Al4BNPAs3 [Cm] by TASK → hole mass (harmonic mean over directions) 0.460 m_e
CsNa2LaI6 [R3] by DFT (PBEsol) (remark: doubtful) → hole mass (harmonic mean over directions) 1.563 m_e
Sc2TeSeH2 [P-6m2] by r2SCAN meta-GGA → hole mass (harmonic mean over directions) 0.147 m_e
N2 Si1 Zn1 [R3m] by vdW-DF-cx → hole mass (harmonic mean over directions) 0.573 m_e
MgTlI3 [P21/m] by DFT-LDA → hole mass (harmonic mean over directions) 0.436 m_e
Cd1 S1 Te4 Zn4 [Imm2] by r2SCAN+rVV10 → hole mass (harmonic mean over directions) 0.248 m_e
Ga3SeS2 [P-1] by DFT-LDA → hole mass (harmonic mean over directions) 0.289 m_e, energy of mixing from GaS and GaSe in the R-3m structure 2.041 meV/atom
CsRbPb2F6 [Pm] by r2SCAN meta-GGA (remark: doubtful) → hole mass (harmonic mean over directions) 3.207 m_e
Hf1 K2 Na2 Te4 [C222] by MS0 → hole mass (harmonic mean over directions) 0.963 m_e
B1 Cd2 Cl2 O3 Rb1 [R32] by HISS → hole mass (harmonic mean over directions) 2.077 m_e, shear modulus (Hill average) 9.87 GPa, Young's modulus (Hill average) 26.14 GPa, elastic constant C11 62.49 GPa, elastic constant C12 23.82 GPa, elastic constant C13 15.41 GPa
Ba2 Ca1 Sr1 Te4 [Cmmm] by LDA (VWN) → hole mass (harmonic mean over directions) 0.341 m_e
Al2 As1 Ga1 In1 Sb3 [Cm] by DFT (PBEsol) → hole mass (harmonic mean over directions) 0.100 m_e, shear modulus (Hill average) 29.02 GPa, Young's modulus (Hill average) 73.83 GPa, Poisson's ratio (Hill average) 0.272, Vickers hardness (empirical estimate) 4.382 GPa
Be1 Cd1 Te4 Zn2 [P-4m2] by DFT (PBEsol) → hole mass (harmonic mean over directions) 0.220 m_e, shear modulus (Hill average) 22.96 GPa, Young's modulus (Hill average) 59.74 GPa, elastic constant C11 85.22 GPa, elastic constant C12 23.64 GPa
K2MgCdP2 [P-4m2] by DFT (PBEsol) (remark: doubtful) → hole mass (harmonic mean over directions) 0.567 m_e
ordered Mg0.8Zn0.2O [R-3m] by DFT-LDA → hole mass (harmonic mean over directions) 1.544 m_e
Al1 Ga1 N4 Sc2 [Cm] by rVV10 → hole mass (harmonic mean over directions) 0.447 m_e